Computed values

bare ZrO2(-111) slab of the monoclinic polymorph, reaction Hf(NEtMe)4 → Hf(NEtMe)3* + NEtMe* (dissociative adsorption), 1.33 nm² surface cell | ωB97M-V//r2SCAN+rVV10 (remark: r2SCAN+rVV10 missed its lab check on barriers; a lower path may exist; a more strongly bound state lies off this path; crowded by its periodic images) | activation barrier (from the adsorbed state): 0.99 eV | overall barrier (largest rise from any state to a later one): 0.99 eV
Zr atom inserted into amorphous Ta2N, starting positions at the largest voids, after relaxation, mean over sites | RPBE on r2SCAN geometries (remark: not checked against measurements; a learned potential made the glass; the glass settled further at some sites) | solution energy (against bulk Zr): -0.55 eV
clean Si0.5Ge0.5(100)-p(2×2) with buckled dimers, O atom (bonded to C, and to Si of the surface) of intact adsorbed acetic acid, surface concentration Γ = 0.82 nm⁻² | r2SCAN ΔSCF on r2SCAN+rVV10 geometries (remark: one random arrangement of the alloy; less sure, as electrons probably drifted into a level that the hole pulls down) | core-level O 1s binding energy (from the vacuum level of the adsorbate-free surface, calibrated to one measured line): 538.72 eV
the aqueous equilibrium [AgCl(H2O)3] + Cl⁻ ⇌ [AgCl2]⁻ + 3 H2O | r2SCAN-D4/SMD//B3LYP-D4 with 12 explicit outer waters (remark: the same calculation in ωB97M-V/SMD missed its lab check; the method's mean absolute error on like measurements is 1.9 log units) | log10 of the binding constant at 25 °C: 2.7
HZO (HfZrO4) (Pc), point defect N_{O}, polar orthorhombic phase, Hf and Zr in alternate (001) planes, charge +1, on the O site with 2 Hf at 2.04 to 2.13 Å and 1 Zr at 2.17 Å, atom: Hf with 6 O at 2.03 to 2.18 Å and 1 N at 2.20 Å, 2.2 Å from the defect | PBEsol ΔSCF on r2SCAN geometries (remark: such values missed their lab check, which had only other elements; the frozen core may make Hf's shifts 10 to 20% too large) | core-level Hf 4f binding-energy shift (relative to the perfect crystal): -0.13 eV
germanium (Ge), point defect As_{Ge}, 1×10²⁰ cm⁻³ of defects in the +1 charge state, neglecting phonon-carrier scattering | PBEsol (partly with r2SCAN force constants) + T-matrix and Boltzmann transport (remark: the same calculation in r2SCAN missed its lab check on dopants that give free carriers; the host's gap nearly or wholly closes in this functional) | mean phonon-defect scattering rate from the force-constant change alone (0.5 THz): 0.00085 ns⁻¹ | mean phonon-defect scattering rate from the force-constant change alone (1 THz): 0.020 ns⁻¹ | mean phonon-defect scattering rate from the force-constant change alone (1.5 THz): 0.23 ns⁻¹ | mean phonon-defect scattering rate from the force-constant change alone (2 THz): 4.3 ns⁻¹ | mean phonon-defect scattering rate from the force-constant change alone (3 THz): 2.5 ns⁻¹ | mean phonon-defect scattering rate from the force-constant change alone (4 THz): 0.87 ns⁻¹
rutile cell of 8 TiO2 formula units in which hafnium replaces 1 of the titanium atoms, (110) film clamped to the lattice of RuO2, space group P1, the ideal rutile cell's axes a ≤ b, single domain at 0 K and fixed strain | LDA (remark: the same calculation in r2SCAN+rVV10 missed its lab check; functionals disagree on how polar it is; for one orientation of the dopants; seems to include a switch that may be irreversible; the cell is polar, so this may be a frozen ferroelectric's response; undoped rutile TiO2 comes out much too soft) | permittivity between fields of ±1 MV/cm (normal to the film): 285 | polarization induced by 1 MV/cm (normal to the film, in the stiffer sense): 21.77 μC/cm² | energy density stored at 1 MV/cm (normal to the film, in the stiffer sense): 7.50 J/cm³
the reaction Al(CH2CHCH2)I* → Al(CH2CHCH2)* + I* on Al/Rh-terminated RhAl(110) | r2SCAN+rVV10//rev-vdW-DF2 (remark: this method puts whole depositions too far uphill) | reaction energy (each species adsorbed separately): -0.21 eV
4H-silicon carbide (P63mc), point defect Ir_{i}, total magnetic moment 0 μB for q = +3 and 1 μB for q = +2 | HSE06 + one-dimensional multiphonon theory (remark: one charge is never the lowest (negative U); the carrier changes its orbital on the way; the repulsion is overstated; such values missed their lab check badly, and real capture can be far faster) | direct multiphonon capture cross-section at 300 K (hole capture at charge +2): 1.2e-22 cm² | direct multiphonon capture cross-section at 150 K (hole capture at charge +2): 1.7e-24 cm² | direct multiphonon capture cross-section at 450 K (hole capture at charge +2): 1.4e-21 cm² | direct multiphonon capture coefficient at 300 K (hole capture at charge +2): 1.1e-15 cm³/s | activation energy of the capture cross-section near 300 K (hole capture at charge +2): 0.16 eV
Σ7 (111) twist grain boundary in rock-salt MgO | GGA-PBEsol (remark: not checked against measurements) | work of separation: 3.91 J/m²
Si at the Σ7 (321) symmetric tilt boundary with a [-111] tilt axis in fcc iridium, Ir-site substitution, solute areal density 3.62 nm⁻² | PBEsol + Landauer transport (remark: the same calculation in r2SCAN missed its lab check on pure metals' clean boundaries; the solute changed the boundary's structure; the functionals differ widely on the added resistance; may not be converged) | specific resistance added to the clean boundary's: -0.060 fΩ m² | specific resistance: 0.664 fΩ m² | mean electron reflection probability: 57.3 % | Landauer conductance per area: 0.8623 ×10¹⁵ S/m²
m-hafnium dioxide, (H_{i}–Vac_{O}) defect complex, C1-symmetric defect at the 4-fold O site, q = -1 | PBEsol at r2SCAN's lattice | bond length H-Hf (the shortest at the defect): 1.994 Å
gallium(III) arsenide (GaAs), point defect H_{i}, Δμi = 0 for all elements, relative to the elemental phases | rev-vdW-DF2 with HSE06 band edges (remark: not checked against measurements) | formation energy with Fermi level in mid gap: 1.45 eV | most stable charge with Fermi level in mid gap: 1 e
H2F3⁻-induced splitting of the Si–N bond of the water-solvated silicon nitride cluster Si(NH2)3-N(SiH3)2, with 3 extra explicit water molecules and 1 M etchant, via an associative route | r2SCAN-D4/SMD//B3LYP-D4 (remark: this method missed its lab check) | Gibbs energy of the reactant complex relative to the separated reactants (25 °C): -11.3 kJ/mol | Gibbs energy of the first transition state relative to the separated reactants (Si-F forms, 25 °C): 16.9 kJ/mol | Gibbs energy of the first intermediate relative to the separated reactants (adduct, 25 °C): -35.3 kJ/mol | Gibbs energy of the second intermediate relative to the separated reactants (adduct, 25 °C): -1.2 kJ/mol | Gibbs energy of the third transition state relative to the separated reactants (Si-N breaks, 25 °C): 5.1 kJ/mol | Gibbs energy of the product complex relative to the separated reactants (25 °C): -87.1 kJ/mol
amorphous In2O3, In atom (bonded to 6 O at 2.16 to 2.36 Å), defect-free, quenched sample 4 | HSE06 on r2SCAN geometries (remark: such values missed their lab check, which had only other elements; a learned potential made the glass) | quadrupole coupling C_Q of ¹¹⁵In: 202 MHz
zircon (ZrSiO4), point defect Vac_{O}, ground-state configuration in each charge state | HSE (remark: not checked against measurements) | transition level above valence band (0/-1): 5.92 eV | pressure coefficient of the transition level's height above the valence band (0/-1): 22 meV/GPa | pressure coefficient of the transition level's depth below the conduction band (0/-1): 6 meV/GPa
elementary step CH2NH* + * → CH2N* + H* on Rh(111) | r2SCAN+rVV10//rev-vdW-DF2 (remark: not checked against measurements; the slab's lower magnetic state isn't used) | reaction energy (each species adsorbed separately): -0.28 eV
gaseous IrOF, name: fluorooxoiridium | B2GP-PLYP-D3(BJ)//ωB97X-D3(BJ) | electronic energy of the triplet relative to the singlet: 1.09 eV
isolated neutral Os–Bi atom pair, lowest state found, repulsive part of V(R), classical collision of moving Bi with stationary Os, lab-frame projectile energy | scalar-relativistic r2SCAN (remark: not checked against measurements) | nuclear stopping cross section (at 210 eV): 639 eV Å² | nuclear stopping cross section (at 630 eV): 1270 eV Å² | nuclear stopping cross section (at 2099 eV): 2490 eV Å² | nuclear stopping cross section (at 6296 eV): 4320 eV Å²
intermediate in the aqueous oxidation of the Si-C bond of Si(OH)3-CH3 (a cluster model of a low-k organosilicate) by H2O2 with F⁻, 3 further explicit waters, etchant at 1 mol/L, its parts already together, multistep oxidation; at this point: adduct | B3LYP-D4/C-PCM | Si-C distance (bond to the leaving group): 1.875 Å
the aqueous cleavage of the Ge-Si bond of Ge(SiH3)(OH)2-SiH3 (a cluster model of SiGe) by HO2⁻ (keeping its O-O bond), 3 further explicit waters, etchant at 1 mol/L, associative path | LC-ωPBE-D3(BJ)/SMD//B3LYP-D4 (remark: this method missed its lab check) | Gibbs energy of the reactant complex relative to the separated reactants (25 °C): 8.6 kJ/mol | Gibbs energy of the intermediate relative to the separated reactants (adduct, 25 °C): 20.5 kJ/mol | Gibbs energy of the second transition state relative to the separated reactants (Ge-Si breaks and H transfer, 25 °C): 101.4 kJ/mol | Gibbs energy of the product complex relative to the separated reactants (25 °C): -6.0 kJ/mol
sodium and aluminum co-doped ZnO, hexagonal BN-like polymorph with planarity enforced, 16.7% and 16.7% of cation sites respectively, stress-free, Zn32Na8Al8O48 SQS supercell, one configuration | r2SCAN+rVV10 | mean Bader charge of Zn: 1.30 e | mean Bader charge of Na: 0.85 e | mean Bader charge of Al: 2.57 e | mean Bader charge of O: -1.44 e
oxygen interstitial defect in amorphous In-Ga-Zn oxide of metal composition In:Ga:Zn = 4:1:1, charge 0, as a peroxide ion, with O bonded to In at 2.21 Å, In at 2.24 Å, and O bonded to In at 2.16 Å, In at 2.19 Å, In at 2.36 Å | r²SCAN (remark: a learned potential made the glass) | O-O bond length: 1.515 Å | highest harmonic wavenumber of the defect's atoms, with the host held: 838 cm-1 | mean Bader charge of that O: -0.73 e
polar orthorhombic (Pca21) ZrO2 with S on 3.12% of the anion sites, fully relaxed Zr32O62S2 supercell, single-domain, x_1 along the long axis and x_3 along P, with P referenced to fluorite | HSE (remark: not checked against measurements) | elastic constant C44: 77 GPa | elastic constant C55: 83 GPa | elastic constant C66: 120 GPa
amorphous SiO2 film surface with an areal OH density of 4.1/nm², reaction O-H* + HfCpCl3 → O-Hf(C5H5)Cl2* + HCl (HfCpCl3 = trichloro(cyclopentadienyl)hafnium) at a full inhibitor layer of acetic acid (bound by AcOH + OH* → C2H3O2* + H2O; 3.4 per nm²), supercell area 1.45 nm², p_gas = 10 Pa | transition-state theory on r2SCAN+rVV10 (remark: not checked against measurements; an unconfirmed saddle; one patch of a glass that a learned potential made; the separated products may be too high; the slab has a lower form; with estimated vibrations) | log10 of the net rate per site in s⁻¹, ignoring competing reactions (150 °C): -9.5 | log10 of the net rate per site in s⁻¹, ignoring competing reactions (250 °C): -8.1 | log10 of the net rate per site in s⁻¹, ignoring competing reactions (350 °C): -7.2
silicon (Si), point defect Pd_{i}, lowest-energy state along the hop path | GGA-PBEsol (remark: the same calculation in r2SCAN missed its lab check) | relaxation volume (charge 0): 7.2 Å³
molecular H2 interstitial defect in amorphous InGaO (In/Ga = 3/1), site-averaged next to voids, Fermi level at Ec, reference state: gaseous H2 | HSE (remark: a learned potential made the glass; not checked against measurements) | formation energy (charge 0, where H2 stays whole): 0.35 eV
gas-phase dissociative ionization e⁻ + SiMe2(OSiH3) → SiMe2 + SiH3O⁺ (rearranged) + 2 e⁻ | ωB97M-V//ωB97X-D3(BJ) (remark: not checked against measurements) | thermochemical threshold energy at 0 K: 10.52 eV
PtPb (P63/mmc) | GGA-PBEsol (remark: not checked against measurements) | product ρλ of resistivity and mean free path (constant mean free path, along a): 8.55 ×10⁻¹⁶ Ω m² | product ρλ of resistivity and mean free path (constant mean free path, along c): 15.1 ×10⁻¹⁶ Ω m² | product ρλ of resistivity and mean free path (constant mean free path, averaged over directions): 9.99 ×10⁻¹⁶ Ω m²
third transition state in the aqueous cleavage of the Si-Si bond of Si(SiH3)2(OH)-SiH3 (a cluster model of silicon) by HF2⁻, 1 further explicit water, etchant at 1 mol/L, associative path; at this point: H transfer | B3LYP-D4/C-PCM | Si-Si distance (bond to the leaving group): 4.023 Å | magnitude of the imaginary frequency: 294 cm-1
titanium trialuminide (TiAl3) (I4/mmm), Cu diffusion by exchange with a vacancy, Al-site substitutional–vacancy pair, vacancy also on the Al site | r²SCAN | Bader charge of Cu (in the lowest state): -1.30 e | magnetic moment of Cu (in the lowest state): 0.0 μB | relaxation volume (in the lowest state): -6.2 Å³ | shortest Cu-Al distance (in the lowest state): 2.59 Å | shortest Cu-Ti distance (in the lowest state): 2.86 Å
clean Mo(110) surface, F atom (bonded to 3 Mo of the surface; one of 2 alike) of reacted XeF2 (split into Xe (on Mo) and 2 × F (on Mo)), surface concentration Γ = 0.89 nm⁻² | r2SCAN ΔSCF on r2SCAN+rVV10 geometries (remark: not checked against measurements; other products may be lower) | core-level F 1s binding-energy shift (relative to F bonded to Xe in gaseous XeF2, after adding the adsorbate-free surface's work function): -2.02 eV | initial-state part of the F 1s shift (relative to F bonded to Xe in gaseous XeF2, after adding the adsorbate-free surface's work function): 0.96 eV | final-state (screening) part of the F 1s shift (relative to F bonded to Xe in gaseous XeF2, after adding the adsorbate-free surface's work function): -2.98 eV